Simulation summary

Task: estimate the r²SCAN result for tetragonal Sm2LuV3O12 in I41/a.
Answer: electronic permittivity 4.65, lowest optical vibration 57 cm⁻¹, highest vibration at Γ, with the longitudinal shift 918 cm⁻¹ and width of negative permittivity between 770 and 1250 cm⁻¹ 106 cm⁻¹

Q: What does r²SCAN give for orthorhombic Rb2Ni3S4 in Fmmm?
A: The electronic permittivity is 6.18, the lowest optical vibration is 68 cm⁻¹, the highest vibration at Γ, with the longitudinal shift is 376 cm⁻¹, the largest principal refractive index is 2.69 and the mean Born charge of Ni is 0.08 e.

Task: estimate the r²SCAN result for hexagonal Ba3BiN in P63/mmc.
Answer: electronic permittivity 9.73

Task: estimate the r²SCAN result for monoclinic CsCaTaO4 in P21/m.
Answer: electronic permittivity 3.85, lowest optical vibration at Γ 42 cm⁻¹ and highest vibration at Γ, with the longitudinal shift 783 cm⁻¹